* BaCuSe3Y (Cmcm), biaxially strained by -1% in the (001) plane: r²SCAN static ε_r 14
* AlAsHNa (P6_3mc), ε_[11-20] = +2%, uniaxial: PBEsol static ε_r 11